First-principles data

In-Ga-O in the amorphous phase (In:Ga at. ratio 2:1), O atom (bonded to 3 In; 3.61 Å from the defect) at an O vacancy holding one H (charge +1; as H on metal; the missing O was bonded to 1 In and 2 Ga; nearest metals Ga at 2.1 Å, Ga at 2.5 Å, In at 3.1 Å, Ga at 3.2 Å and Ga at 3.6 Å) by HSE06 on r2SCAN geometries (remark: such values missed their lab check; a learned potential made the glass) => ¹⁷O quadrupole coupling C_Q (eQV_zz/h) 4.55 MHz
reaction OH* → H* + O* on Si-terminated tetragonal MoSi2(112) precovered with 14.5 O per nm², cell cross-section 1.24 nm^2 by harmonic transition-state theory on r2SCAN+rVV10//rev-vdW-DF2 (remark: the same calculation in rev-vdW-DF2 missed its lab check on clean surfaces' barriers; the surface itself rearranges; the layer has a lower arrangement that the search missed; counts from the reactant's rearranged layer; the top may be too high, as its layer is in a higher form than the reactant's; may include a further rebuilding of the surface) => log10 of the reverse reaction rate per site in s⁻¹ at unit coverages and 300 °C 1.1
bare amorphous Al2O3 surface, HfCl4 adsorbed on a full inhibitor layer of (dimethylamino)trimethylsilane (bound by SiMe3(NMe2) → SiC4H12N* + CH3*; 0.9 per nm²), simulation cell cross-section 1.11 nm² by rev-vdW-DF2//r2SCAN+rVV10 (remark: not checked against measurements; includes a rearrangement of the surface; one patch of a glass that a learned potential made) => energy of molecular adsorption, with negative values meaning bound -2.10 eV
trimolybdenum silicide (space group Pm-3n, No. 223), free-standing (110) slab, 0.78 nm thick,, 9 atomic layers thick, Si-terminated top and bottom, current in the [001] direction at 300 K by PBEsol on rescaled r2SCAN geometries (remark: not checked against measurements) => ballistic conductance per unit width G/W 5.49 G₀/nm, ballistic conductance per unit cross-sectional area 0.550 ×10¹⁵ S/m², ballistic conductance per unit area relative to bulk 0.678, electrical conductivity normalized to the bulk value for the same constant relaxation time 0.394